At the DFT (PBEsol) level, Ag1 Au1 Ba2 P2 [P-6m2] (in the unit cell of Ba2AgAuAs2) shows an electronic density of states near the Fermi level (within about 0.2 eV) of 0.030 states/eV per atom.
According to hybrid DFT (HSE06), Au2 Sb1 Sn1 [R-3m] (-0.75% (11-20) biaxial strain) has an electronic density of states near the Fermi level (within about 0.2 eV) of 0.395 states/eV per atom and an average band velocity magnitude at EF of 11.14 10⁵ m/s.
At the DFT (PBEsol) level, S1 Sb2 Y3 [P-3m1] shows an electronic density of states near the Fermi level (within about 0.2 eV) of 0.287 states/eV per atom, a polycrystalline shear modulus in the Voigt-Reuss-Hill approximation of 43.88 GPa, a Hill-averaged Young's modulus of 110.0 GPa, a stiffness matrix element C11 of 125.1 GPa, a stiffness matrix element C12 of 38.09 GPa and a stiffness matrix element C13 of 56.85 GPa.
At the vdW-DF2 level, S2 Sb3 [I4/mmm] shows an electronic density of states near the Fermi level (within about 0.2 eV) of 0.352 states/eV per atom.
According to DFT (r2SCAN), C1 Co3 Zn1 [Pm-3m] has an electronic density of states near the Fermi level (within about 0.2 eV) of 0.780 states/eV per atom, an electron spin polarization in an energy window around EF of -59.28 % and a largest local magnetic moment (spin contribution) of 1.573 μB.
At the DFT (PBEsol) level, Ag1 Cu1 Li1 [P3m1] (in the unit cell of PdAgCu) shows an electronic density of states near the Fermi level (within about 0.2 eV) of 0.288 states/eV per atom, an average band velocity magnitude at EF of 10.20 10⁵ m/s, a free-carrier plasma energy averaged over all directions of 7.542 eV, a ħω_p,ab of 8.360 eV, a Drude plasma energy ħω_p along the c axis of 5.558 eV and a ⟨ρλ⟩ (orientational average) of 9.097 10⁻¹⁶ Ω m².
According to rSCAN, C1 Hf2 [P-31m] (in the unit cell of Ta2C) has an electronic density of states near the Fermi level (within about 0.2 eV) of 0.814 states/eV per atom.
According to DFT (PBEsol), Ge4 Ni2 Ti1 Zr1 [P4mm] (at 5 gigapascals) has an electronic density of states near the Fermi level (within about 0.2 eV) of 0.671 states/eV per atom.
According to DFT-LDA, NiAl3 [C2/m] (+1% uniaxial strain along [100]) has an electronic density of states near the Fermi level (within about 0.2 eV) of 0.467 states/eV per atom and an average band velocity magnitude at EF of 6.802 10⁵ m/s.
At the r2SCAN+SOC level, La2YGa [P4/mmm] (on the lattice of La2YSn) (remark: doubtful) shows an electronic density of states near the Fermi level (within about 0.2 eV) of 0.978 states/eV per atom.
At the hybrid DFT (HSE06) level, LuPd2Ag [P4/mmm] shows an electronic density of states near the Fermi level (within about 0.2 eV) of 0.295 states/eV per atom, an average band velocity magnitude at EF of 3.408 10⁵ m/s, a polycrystalline shear modulus in the Voigt-Reuss-Hill approximation of 48.40 GPa, a Hill-averaged Young's modulus of 128.0 GPa, a stiffness matrix element C11 of 173.6 GPa and a stiffness matrix element C12 of 86.71 GPa.
According to hybrid DFT (HSE06), Ag4 Sc1 Y1 [C2/m] (+1% (010) biaxial strain) has an electronic density of states near the Fermi level (within about 0.2 eV) of 0.346 states/eV per atom, an E(ε) − E(0) of 1.221 meV/atom and a half-trace of the in-plane stress tensor (compression negative) of 0.988 GPa.
According to HSE12s, VNi [P21/m] (+0.8% uniaxial strain along [010]) has an electronic density of states near the Fermi level (within about 0.2 eV) of 0.846 states/eV per atom, an average band velocity magnitude at EF of 3.586 10⁵ m/s, an E(ε) − E(0) of 0.705 meV/atom and a σ (uniaxial, tension positive) of 2.168 GPa.
At the r2SCAN+rVV10 level, Ba1 F6 W1 [Fm-3m] (+1% uniaxial strain parallel to [001]) (remark: doubtful: the average over energy may be far from the value at the Fermi level itself, and can even change the other way) shows an electronic density of states near the Fermi level (within about 0.2 eV) of 1.963 states/eV per atom.
At the DFT-LDA level, S2 Ta1 [R-3m] (strained +6.75% in shear between [11-20] and [1-100]) shows an electronic density of states near the Fermi level (within about 0.2 eV) of 0.516 states/eV per atom and an average band velocity magnitude at EF of 5.272 10⁵ m/s.
At the hybrid DFT (HSE06) level, Hg2 Pb2 Se1 Te3 [R-3m] (in the unit cell of Pb2Sn2SeTe3) (remark: doubtful) shows an electronic density of states near the Fermi level (within about 0.2 eV) of 0.184 states/eV per atom.